DFT results

Crystal  Symmetry  System  Theory  Remark  Result
Mg2AgPd3Zn2  Fmmm  -  HSE  doubtful: it relaxed to a cell whose proportions differ from the given one's by over 8%  density of states within about 0.4 eV of the Fermi level 0.285 states/eV per atom; highest zone-centre vibration of the computed cell 293.2 cm⁻¹; energy of mixing from MgAg2Zn and MgPd2Zn in the P4/mmm structure 19.29 meV/atom
rhombohedral TaFeMg2O6  R3  substitutional ruthenium on the iron site, 1 in 4  r²SCAN+rVV10  not the ground state; doubtful: it includes the strain energy of another functional's geometry  substitution energy 2.34 eV
cubic IrMoV2  Fm-3m  substitutional tungsten on the vanadium site, 1 in 16  r²SCAN+SOC  -  density of states within about 0.4 eV of the Fermi level 1.107 states/eV per atom
orthorhombic MoTa2N3  Pmc21  neutral vacant nitrogen site (next to 2 Mo and 3 Ta), 24-atom cell  GGA-PBEsol  -  density of states within about 0.4 eV of the Fermi level 0.405 states/eV per atom